r²SCAN gives Ti2TaMnOs4 in I4/mmm a formation energy of -0.55 eV/atom.

r²SCAN predicts that TaNiAl in F-43m has a formation energy of -0.38 eV/atom.

r2SCAN+U predicts that Fe4 Li1 Ni1 O8 in R3m has a formation energy of -1.59 eV/atom.

r2SCAN+rVV10 gives CsSnAsSe3 in R3m a formation energy of -0.58 eV/atom.

r²SCAN predicts that Ar4K2Te in P-6m2 has a formation energy of -0.36 eV/atom.

r²SCAN predicts that CdSc2HfO6 in R3 has a formation energy of -3.29 eV/atom.

r²SCAN gives Sr1 Tl1 Zn1 in P6₃/mmc a formation energy of -0.36 eV/atom.

r²SCAN predicts that Fe1 O6 Ru1 Sr2 in C2/m has a formation energy of -2.17 eV/atom.